First-principles data

formula  space group  theory  result
AgGeTeO$_{6}$  C2/c  r²SCAN  gap slope with pressure 3.6 meV/GPa; theoretical gap slope with log volume -0.37 eV; theoretical least direct gap slope with log volume -0.34 eV; log moment slope with log volume -0.14; hydrostatic bulk modulus 100 GPa
C$_{10}$H$_{10}$N$_{2}$O$_{2}$S  Cc  r2SCAN+rVV10  gap slope with pressure -96.7 meV/GPa; theoretical gap slope with log volume 1.05 eV; theoretical least direct gap slope with log volume 1.05 eV; hydrostatic bulk modulus 10.9 GPa
RbPaCl6  R-3m  r2SCAN+rVV10  gap slope with pressure -51.5 meV/GPa; theoretical gap slope with log volume 0.80 eV; theoretical least direct gap slope with log volume 0.70 eV; hydrostatic bulk modulus 15.6 GPa
C$_{5}$H$_{12}$CuIN$_{2}$S  P$\bar{1}$  r2SCAN+rVV10  gap slope with pressure 138 meV/GPa; theoretical gap slope with log volume -2.01 eV; theoretical least direct gap slope with log volume -0.27 eV; hydrostatic bulk modulus 14.5 GPa